Computed values

Within RPBE//r2SCAN+rVV10, the etch step (*O)2SiF2 + ClF3(g) → (*O)SiF3 + *OClF2 (ClF3 breaking the Si-O back bond; once the site has reacted with 1 HF) on amorphous SiO2 with a surface F coverage of 4.1 nm⁻² (at the Si that starts bonded to F at 1.56, F at 1.57, O at 1.60 and O at 1.60 Å, whose 1.60 Å bond breaks, 1.45 nm² cell) (remark: r2SCAN+rVV10 missed its lab check on barriers; a lower path may exist; one patch of a glass that a learned potential made; one site of one small amorphous model; the surface is metastable, as it has a lower form) is found to have an energy barrier from the adsorbed reactants to the transition state of 0.89 eV, a saddle-point energy relative to the separated-reactant asymptote of 1.20 eV, a back-reaction barrier of 0.88 eV and an E_a,overall (largest value of later-state energy minus earlier-state energy) of 1.20 eV.